{"formula": "[Pb(OH)3]− in water", "case": "distorted trigonal pyramidal, singlet", "xc": "B3LYP-D4/C-PCM with no outer waters", "d_min(Pb–OH) [Å]": 2.273, "maximum Pb–O bond length to a hydroxide ligand [Å]": 2.297}